Calculated properties

Within GW (G₀W₀@HSE06), HfAuIn (space group F-43m) is found to have a theoretical energy gap of 0.64 eV. RuCu2Ti (space group F-43m) was studied in PET-OMat-S (machine-learned potential) (remark: doubtful: the cell is unstable against strain in DFT), where its C11 equals 149.4 GPa, its C12 equals 176.5 GPa and its C44 equals 73.05 GPa. Within r²SCAN, Ga5AlP4As2 (space group P3m1) is found to have a length of lattice vector a of 3.904 Å, a c of 19.44 Å, a ρ_calc of 4.203 g/cm3 and an average nearest-neighbor distance ⟨dNN⟩ of 2.351 Å. Co3Ni (space group Pm-3m) (at 1.5 GPa) was studied in HSE06, where its near-Fermi-level density of states (DOS, window half-width ≈ 0.2 eV) equals 0.408 states/eV per atom, its spin polarisation in the vicinity of the Fermi level equals -37.16 % and its largest atomic spin magnetic moment equals 2.069 Bohr magnetons.